formula	symmetry	case	functional	remark	diffusion activation energy at the equilibrium vacancy concentration [eV]	Q at fixed vacancy concentration [eV]
W	Pm-3n	vacancy-assisted Ag migration, on W's site, paired with a vacancy of W	r²SCAN	this method missed its lab check on differences between solutes	6.52	2.76
Zr	P63/mmc	Sb migration by the vacancy mechanism, on Zr's site, paired with a vacancy of Zr	RPBE on r²SCAN geometries	the same calculation in r2SCAN missed its lab check on differences between solutes	2.78	0.72